DFT results

Ge$_{3}$Si$_{2}$C (P3m1), substitutional Ga impurity at the Si site (next to 4 Ge), 1 out of 8
functional: DFT (PBEsol)
energy of substitution: 0.19 eV